DFT results

Crystal & Symmetry & Case & Functional & Remark & Result \\
\hline
LaCeN2 & R-3m & - & r²SCAN & - & ω_max 391 cm^-1; arithmetic mean of the phonon frequencies 202 cm^-1; Debye characteristic temperature from the first moment of the phonon spectrum 388 K; widest gap in the phonon density of states 6 cm^-1; zero-point vibrational energy (ZPVE) 37.6 meV atom⁻¹; specific heat capacity at constant volume c_V (T = 298 K) 0.297 J/g·K \\
Ca3(AsO4)2 & R-3m & - & r²SCAN & has imaginary modes & electronic contribution to the dielectric constant 3.23; refr. index 1.80; birefringence 0.022; R (below E_g) 0.081; high-frequency polarizability α_∞ 16.6 Å³ per formula unit; largest ω_LO among the polar modes 979 cm^-1 \\
Ba1 F12 Nb2 & No. 1 & - & r²SCAN & signs depend on the cell's orientation & r22 (electronic contribution) 0.21 pm/V; r12 (electronic contribution) -0.08 pm/V; r61 (electronic contribution) -0.08 pm/V; r53 (electronic contribution) -0.08 pm/V; r42 (electronic contribution) -0.14 pm/V; r51 (electronic contribution) -0.06 pm/V \\
Cu2BeSnTe4 & I-4 & - & r2SCAN + SOC & The undoped crystal's own electrons and holes change the coefficient by 10 μV/K or more up to 10¹⁸ per cm³ at 300 K, up to 10¹⁹ at 600 K and up to 10²⁰ at 900 K, and the second set's often at heavier doping and lower temperature too. Those values, of which some even have their sign reversed, hang on the gap, and on giving electrons and holes the same relaxation time. r2SCAN usually makes a gap too narrow. HSE06 gives these bands a gap of 0.57 eV & intrinsic carrier conc. (T = 300 K) 8e+17 cm⁻³; intrinsic carrier conc. (T = 600 K) 8.8e+18 cm⁻³; intrinsic carrier conc. (T = 900 K) 2.9e+19 cm⁻³ \\
SrSiTeO6 & P312 & at 300 K & r²SCAN & - & median mean free path of heat-carrying phonons 36 nm; median v_g (heat carriers) 3.4 km s⁻¹; median relaxation time of heat-carrying phonons 12 ps \\
calcium thiogallate & No. 66 & - & HSE06 & - & electronic contribution to the dielectric constant 5.00; refr. index 2.24; birefringence 0.238; R (below E_g) 0.146; high-frequency polarizability α_∞ 21.2 Å³ per formula unit \\
PbBiO(PO4) & P-1 & at 300 K & r²SCAN & - & 50% thermal conductivity accumulation frequency at 100 nm grain size 37 cm^-1; 90% thermal conductivity accumulation frequency at 100 nm grain size 367 cm^-1 \\
SrMnPtO6 & P312 & at 300 K & r²SCAN & - & median group speed of heat-carrying modes in the direction of best heat conduction 2.0 km s⁻¹; median phonon lifetime (heat-carrying modes, κ_max direction) 9.1 ps \\